Q: What does r2SCAN give for trilithium phosphate (Li₃PO₄) (space group I4̄2m)?
A: The lowest optical phonon frequency at Γ (imaginary shown as negative) is 251.0 cm^-1.

Q: What does PET-MAD-S 1.6 (machine-learned potential) give for Al₂As₂GaSb (space group P3m1)?
A: The lowest optical phonon frequency at Γ (imaginary shown as negative) is 52.60 cm^-1, the mean κ_lat (T = 300 K) is 26.40 W/(m K), the κph(300 K) perpendicular to the c axis is 29.19 W/(m K), the c-axis lattice thermal conductivity at room temperature is 20.82 W/(m K) and the isotropic average of the lattice thermal conductivity tensor at room temperature in the absence of isotopic disorder is 26.86 W/(m K).

Q: What does HSE06+D3(BJ) give for Cl₆Cu₂Si (space group R3)?
A: The lowest optical phonon frequency at Γ (imaginary shown as negative) is 58.54 cm^-1.

Q: What does LDA give for PbSe₂Te₂Zn₃ (space group Cm)?
A: The effective mass of electrons is 0.16 mₑ.

Task: estimate the r2SCAN+rVV10 result for η-Mn3N2 (space group I4/mmm) (-0.8% uniaxial strain along [001]).
Answer: atomic volume 10 Å³/atom

Q: What does MACE-MPA-0 (machine-learned potential) give for Rb2NaLiZn2O4 (space group Cm)?
A: The compression modulus is 39 GPa.

Q: What does r2SCAN give for PbSe₃TeZn₃ (space group P3m1) (lattice fixed to that of CdZn₃Se₃Te) (remark: without LO-TO splitting)?
A: The highest Γ-point phonon frequency is 230 cm^-1.

Q: What does r2SCAN give for MgMn₃SeTe₃ (space group C2)?
A: The compression modulus is 42 GPa.